DFT results

| Formula | Space group | Case | Functional | Remark | Result |
|---|---|---|---|---|---|
| Mn2Co2IrSb | P-3m1 | - | r2SCAN | - | largest atomic magnetic moment 3.58 μB; saturation magnetic polarisation Js 1.42 T; absolute value of the spin polarization at EF 100 %; ferromagnetic stabilization energy relative to the lowest competing magnetic order 90.9 meV per magnetic atom |
| Pb3CdBa5 | P63/mcm, no. 193 | - | r2SCAN | - | volume 41.5 Å3/atom |
| BPH3F5 | R3 | - | HSE06 | - | computed Eg 8.77 eV |
| Mo2B4C | P63/mmc, no. 194 | - | r2SCAN | - | volume 8.8 Å3/atom |
| CrBe4Al | P3m1 | - | PBEsol | - | ΔEf -0.10 eV atom⁻¹ |
| CuMn3V4 | Im-3m, no. 229 | double counting: fixed, kelvin: 600 | PBEsol+DMFT at 600 K with a fixed double counting, paramagnetic | - | Eg (DMFT, paramagnetic) 0.0 eV; DFT+DMFT mass enhancement factor 1.3; electronic specific heat coefficient γ per formula unit from dynamical mean-field theory 10.7 mJ/(mol K²); largest long-time local moment (z component, paramagnetic DMFT) 0.2 μB; largest DMFT instantaneous on-site magnetic moment (z component) 2.02 μB |
| InCuRb2Br6 | Fm-3m, no. 225 | - | r2SCAN+rVV10 | - | computed Eg 0.00 eV |
| In3Au2IrLu3 | P-62m, no. 189 | no spin | r2SCAN | - | volume 21.4 Å3/atom |
| PtRuF6 | R-3 | - | r2SCAN | - | magnetic moment per atom 0.00 μB/atom |
| TcCoBi2O6 | P21/c, no. 14 | - | r2SCAN | - | mass per unit volume 9.01 g/cm³; energy relative to competing phases 49 meV/atom; E_coh 4.61 eV atom⁻¹ |
| RhZr | Pnma, no. 62 | - | the RPA on formation and cohesion (on PBEsol's orbitals) | from hcp Zr | RPA formation energy -0.82 eV atom⁻¹ |
| RbCoGe2O6 | P-31m | - | r2SCAN+rVV10 | - | bulk modulus B0 82 GPa |